## Ag3AuSn2S4Te2 in P1
HSE06 results
remark: doubtful: it includes the strain energy of another functional's geometry
ΔE_mix vs. Cmc21 Ag2SnS2Te and Cmc21 Au2SnS2Te: 10.83 meV/atom